W$_2$MoO$_9$ (space group #65) by PBE0 → theoretical VBM–CBM gap 1.98 eV